HSE06 predicts that Z phase (TaCrN) (+1% biaxial strain in the (100) plane, other dimensions held) has a computed E_gap of 0.00 eV.